First-principles data

Calculations on one Ne atom in amorphous AlN (at one cell's lowest site, centred 2.34 Å from the nearest atom of the undisturbed glass, closest contact Ne to Al 2.41 Å) with r²SCAN on r²SCAN+rVV10 geometries (remark: not checked against measurements; a learned potential made the glass) yield a gas insertion energy E_ins (w.r.t. the free gas, negative for binding) of 1.30 eV.

With ωB97M-V//r²SCAN+rVV10, we obtain for the reaction Al* + 3 F* + 3 SiI4(g) → Al vacancy + AlI3(g) + 3 SiFI3(g) at a top Al atom (originally bonded to 3 O and 3 F) on fluorinated α-Al₂O₃(0001), θ(F) = 15.3 nm⁻² (periodic surface cell, 1.37 nm² in area) (remark: r2SCAN+rVV10 missed its lab check on which materials etch) an overall reaction energy per atom removed of 3.91 eV.

Calculations on wurtzite AlN co-doped with Mg (33.3% of cation sites) and V (16.7% of cation sites) (zero stress, single Al₂₄Mg₁₆V₈N₄₈ SQS, monodomain state) with GGA-PBEsol (remark: not checked against measurements; the gap is narrow, which makes responses unsure) yield a stiffness coefficient C11 of 269 GPa, a stiffness coefficient C12 of 123 GPa, a stiffness coefficient C13 of 108 GPa, a stiffness coefficient C33 of 164 GPa and a stiffness coefficient C44 of 80 GPa.

Calculations on the reaction aniline → NHPh* + H* (by N-H scission) on bare Cu(100) (1.01 nm² cell, gas at 10 Pa) with transition-state theory on rev-vdW-DF2//r²SCAN+rVV10 (remark: this method missed its lab check on sticking probabilities) yield an Arrhenius activation energy referenced to the adsorbed state at 250 °C of 0.98 eV, a log10 of the first-order rate constant for reaction of the adsorbed species, in s⁻¹, at 250 °C of 3.4, a log10(k_−1/s⁻¹) for the reverse step at 250 °C of 4.9 and a log10 of the reactive sticking coefficient at 250 °C of -5.8.

Calculations on wurtzite GaN co-doped with Ca (4.17% of cation sites) and Si (4.17% of cation sites) (no applied stress, one SQS realization with cell contents Ga₄₄Ca₂Si₂N₄₈) with DFT-LDA (remark: the same calculation in r2SCAN+rVV10 missed its lab check) yield an ε∞ (E ⊥ c) of 5.65 and a high-frequency dielectric constant parallel to the c axis of 5.81.

With r²SCAN, we obtain for an unsupported (100) film with a thickness of 2.31 nm, made of cubic Ir (space group Fm3̄m, no. 225) (12 ML thick) a relaxed interlayer spacing d_1,2 (layers numbered from the top) of 1.817 Å, a relaxed interlayer spacing d_2,3 (layers numbered from the top) of 1.947 Å and a relaxed interlayer spacing d_3,4 (layers numbered from the top) of 1.931 Å.

With one-shot HSE06 on r²SCAN+rVV10 orbitals and geometries, we obtain for a freestanding (111)-oriented HfO₂ thin film 3 cation layers thick, cut from the ferroelectric orthorhombic Pca2_1 phase (top and bottom surfaces each with 4 adsorbed H₂O per 45 Å² cell, polar direction c) (remark: not checked against measurements; some molecules are loosely bound and turn easily; sensitive to the arrangement of H; the k-mesh can miss a band edge) an ionization potential (IP) on the positive-polarization side of 5.97 eV, an ionisation energy I of the surface with negative bound charge of 8.43 eV, an electron affinity χ of the positively poled surface of 0.86 eV, an EA of the negatively polarized surface of 3.32 eV and a computed Eg (counting any surface states) of 5.11 eV.

With LAK on r²SCAN geometries, we obtain for an O atom (neighbours In at 2.11 Å (which has 5 O), In at 2.17 Å (5 O), In at 2.28 Å (5 O), In at 2.33 Å (5 O); 2.75 Å from the defect) at an O vacancy (charge +1; the missing O was bonded to 4 In; nearest metals In at 2.0 Å, In at 2.2 Å, In at 2.3 Å, In at 3.0 Å and Ga at 3.2 Å) in amorphous In-Ga-O with In:Ga = 3:1 (remark: a learned potential made the glass; it may ionize in a larger cell; this form is never the stable one in HSE06) an atomic s spin population ρs in the PAW sphere of 0.008 electrons and a p-orbital spin population in the atom's PAW sphere of 0.051 electrons.

Calculations on an isolated pair of neutral Ru and Bi atoms (lowest electronic state found, head-on collision, by centre-of-mass energy) with scalar-relativistic Hartree-Fock (remark: not checked against measurements) yield a turning-point distance for a collision energy of 300 eV of 1.014 Å, a turning-point distance for a collision energy of 1000 eV of 0.757 Å and a turning-point distance for a collision energy of 3000 eV of 0.554 Å.

With r²SCAN+rVV10, we obtain for single Nb atom on freestanding pristine monolayer MoTe₂ in the 1H phase (remark: not checked against measurements; the top is a crossing of two electronic states; assumes that the spin changes freely) a through-sheet diffusion barrier from the deepest site of 3.84 eV.

Calculations on an In atom (neighbours O at 2.14, 2.16, 2.19, 2.20 and 2.20 Å; H at 1.92 Å; nearest metal In at 3.12 Å; 1.92 Å from the defect) at an O vacancy holding one H (charge -1; as H on metal; the missing O was bonded to 3 In and 1 Ga; nearest metals In at 2.1 Å, In at 2.3 Å, Ga at 2.4 Å, In at 2.6 Å and Ga at 3.7 Å) in amorphous InGaZnO4 with LAK ΔSCF on r²SCAN geometries (remark: not checked against measurements; a learned potential made the glass; metals trap two of the electrons, and in HSE06 such forms are almost never as stable as charge +1; without the cell's charged background, about 0.2 eV higher per unit of positive charge) yield an In 3d BE shift vs. mean In BE of the defect-free film of -0.27 eV.

With rev-vdW-DF2//r²SCAN+rVV10, we obtain for the etch step (*Si)GeBr3 + HCl(g) → *SiH + GeBr3Cl(g) (HCl breaking the last Ge-Si back bond) on Si(111):H (1 H per top Si) (simulation box with 1.15 nm² in-plane area) (remark: r2SCAN+rVV10 missed its lab check on barriers) a ΔE‡ relative to the adsorbed reactants of 2.32 eV, a transition-state energy minus the sum of the isolated reactant energies of 2.07 eV, a ΔE‡_rev (adsorbed products → TS) of 2.02 eV and a ΔE_overall (maximum of later-state minus earlier-state energy, incl. desorption) of 2.32 eV.

With r²SCAN, we obtain for P substituting for Ga in GaN (ground-state configuration in each charge state) (remark: not checked against measurements) a ΔV_rel (q = +2, EF = EV) of -4.6 Å^3, a V_rel (q = +2, EF = CBM) of 6.8 Å^3, a gradient of formation energy against tensile biaxial strain, (001) plane, charge +2, p-type limit (EF at VBM) of 28 meV/% and a formation energy strain slope, uniaxial tension ∥ [100], q = +2, EF − E_VBM = 0 of 9 meV/%.

Calculations on gaseous AlClBr2 (name: dibromochloroaluminium) with ωB97X-D3(BJ) yield an Al–Cl interatomic distance of 2.068 Å, an Al–Br distance (center to ligand) of 2.218 Å, a θ(Br–Al–Br) of 120 degrees and a θ_Br-Al-Cl of 120 degrees.

With r²SCAN+rVV10, we obtain for one Ir atom on free-standing monolayer h-BN with a single N vacancy (where it lands from above, in a periodic sheet of 71 atoms) a HOMO energy referenced to vacuum at the atom-bearing face of -5.42 eV and an E_LUMO vs. vacuum level on the side with the atom of -2.32 eV.

With optB88-vdW//rev-vdW-DF2, we obtain for the reaction HCO* → CH* + O* on Pt(111) (remark: the same calculation in rev-vdW-DF2 missed its lab check) a transition-state energy relative to the adsorbed reactant of 2.08 eV.